Simulation summary

crystal; symmetry; case; experiment; theory; remark; result
Y2RuO6; C2/c; -; -; r2SCAN meta-GGA; -; net magnetic moment μ 0.00 μ_B/atom
V2WO7; P63/mmc; -; -; r²SCAN+U+rVV10; the magnetic order is undecided; "maximum atomic magnetic moment μ_max 0.85 Bohr magnetons; magnetisation μ_0M 0.00 T; absolute spin polarisation at the Fermi level 0.00 %; energy change from FM to the most stable non-FM ordering -3 meV per magnetic atom"
PdCu2Sb2; P63/mmc; -; -; r²SCAN+rVV10; -; net magnetic moment μ 0.00 μ_B/atom
BaMn2O4; I41/a; -; -; a test of r²SCAN's magnetic order (no splitting calculated); not an altermagnet; mean AM spin splitting at the HSE06 level 0.000 eV
CaBe(CO3)2; C2/c; -; -; HSE06 hybrid DFT; -; computed smallest direct gap 7.13 eV
bismuth trioxide; P32; -; Bi2O3 (α): band gap = 2.85 eV (indirect); DD-r²SCANH with spin-orbit coupling; -; computed band gap 4.12 eV
Co8Al; I4/mmm; -; -; r2SCAN meta-GGA; -; net magnetic moment μ 1.53 μ_B/atom
U2Ir3Zn; P63/mmc; -; -; r2SCAN meta-GGA; -; "modulus of rigidity (G) 54 GPa; tensile modulus 147 GPa"
VCrMn4Co6B6; Pm; (010) surface plane; -; r2SCAN meta-GGA; -; surface energy 2.98 J m⁻²
Hf3Pd4P4; Pm; -; -; r2SCAN meta-GGA; -; enthalpy of formation -1.00 eV atom⁻¹
ScVCoB6; Pmma; -; -; r²SCAN, quasi-harmonic to first order; -; "mean linear thermal expansion coefficient at 300 K from r2SCAN 6.3 ×10⁻⁶ K⁻¹; linear thermal expansivity α averaged from 300 K to 1000 K using the r2SCAN meta-GGA 8.5 ×10⁻⁶ K⁻¹; Grüneisen γ (300 K, r²SCAN) 1.47; isochoric temperature derivative of pressure at 300 K from r2SCAN 4.61 MPa/K"
keutschite (AgCu2AsS4); -; -; -; r2SCAN meta-GGA; -; average volume per atom 19.4 Å³/atom